With DFT (r2SCAN), we obtain for Zr3RhGa3 [Cmcm] a permittivity at 633 nm (ε1) of -2.8 and a permittivity at 633 nm (ε2) of 15. With r2SCAN+rVV10, we obtain for barium bismuth nitride (Ba₄Bi₂N) [I4/mmm, #139] a permittivity at 633 nm (ε1) of 11 and a permittivity at 633 nm (ε2) of 3.1. With DFT (r2SCAN), we obtain for intermetallic Sc₄Pd₅Au [C2/m, #12] a permittivity at 633 nm (ε1) of -1.3 and a permittivity at 633 nm (ε2) of 11. With DFT (r2SCAN), we obtain for intermetallic Sr₂Pd₃PtZn₄ [P-4m2, #115] a permittivity at 633 nm (ε1) of -13 and a permittivity at 633 nm (ε2) of 15. Calculations on Rh3IrPt4 [C2/m] with DFT (r2SCAN) yield a permittivity at 633 nm (ε1) of -34 and a permittivity at 633 nm (ε2) of 26. Calculations on Ca2NiPt3Ge4 [P-4m2] with DFT (r2SCAN) yield a permittivity at 633 nm (ε1) of -9.9 and a permittivity at 633 nm (ε2) of 13. With DFT (r2SCAN), we obtain for PrRu2Ge2 [I4/mmm] a permittivity at 633 nm (ε1) of 4.4 and a permittivity at 633 nm (ε2) of 17. With DFT (r2SCAN), we obtain for intermetallic NiAu₃Zn [Cmcm, #63] a permittivity at 633 nm (ε1) of -6.3 and a permittivity at 633 nm (ε2) of 17. Calculations on LaSbTe [Pnma, #62] with r2SCAN+rVV10 yield a permittivity at 633 nm (ε1) of 3.1 and a permittivity at 633 nm (ε2) of 7.4. With DFT (r2SCAN), we obtain for lanthanum rhodium bismuth antimonide (La₃Rh₄Bi₂Sb₂) [P-3m1, #164] a permittivity at 633 nm (ε1) of 1.3 and a permittivity at 633 nm (ε2) of 16. Calculations on intermetallic TiPt₆Al [P4/mmm, #123] with DFT (r2SCAN) yield a permittivity at 633 nm (ε1) of 13 and a permittivity at 633 nm (ε2) of 36. Calculations on intermetallic MnRh₅Ga₄ [P4/mmm, #123] with DFT (r2SCAN) yield a permittivity at 633 nm (ε1) of 4.8 and a permittivity at 633 nm (ε2) of 19.